First-principles data

Compound, Space group, Case, Functional, Electron affinity [eV]
trigonal B2NP (11-20), P3m1, thickness t = 7.2 Å, revPBE, 3.69
Zn2STe, P3m1, "(11-20) surface, 8.1 Å film", GGA-PBEsol, 3.51
rhombohedral MgCdS2 (11-20), R3m, thickness t = 6.1 Å, HSE06@PBE, 3.39
In2GaAl2P5, Cm, "(010) surface, 7.9 Å film", WC, 4.09